Computed values

HSE06 on r²SCAN geometries gives an H atom (neighbours Zn at 1.56 Å (which has 3 O); nearest O at 2.68 and 2.76 Å) at interstitial H (charge -1; as H on metal; nearest metals Zn at 1.6 Å, Ga at 2.6 Å, Zn at 2.7 Å, Zn at 3.0 Å and Ga at 3.0 Å) in amorphous Ga-Zn oxide (Ga:Zn = 1:5) (remark: such values missed their lab check, which had only other elements; a learned potential made the glass; usually not the lowest form at this charge; includes a lasting rearrangement of the glass) a NQCC C_Q for ²H of 0.066 MHz and a quadrupole asymmetry parameter η of 0.07.
HSE06 on r²SCAN geometries gives an H atom (neighbours In at 1.75 Å (which has 6 O); nearest O at 2.49 and 2.55 Å) at interstitial H (charge -1; as H on metal; nearest metals In at 1.7 Å, Ga at 2.6 Å, In at 2.8 Å, In at 3.0 Å and In at 3.4 Å) in amorphous In-Ga-O with In:Ga = 2:1 (remark: such values missed their lab check, which had only other elements; a learned potential made the glass; usually not the lowest form at this charge; includes a lasting rearrangement of the glass) a NQCC C_Q for ²H of 0.060 MHz and a quadrupole asymmetry parameter η of 0.06.